We ran r²SCAN on TaCoGe (space group Pnma, No. 62) and found that its average volume per atom is 13.8 Å³ per atom. We ran r²SCAN+rVV10 on LaAlH6 (space group R-3m, No. 166) and found that its average volume per atom is 9.6 Å³ per atom. We ran r²SCAN+rVV10 on Na2PdBr6 (space group P-31m, No. 162) and found that its average volume per atom is 29.5 Å³ per atom. We ran r²SCAN+rVV10 on InAlS2 (space group I4/mcm, No. 140) and found that its average volume per atom is 22.7 Å³ per atom.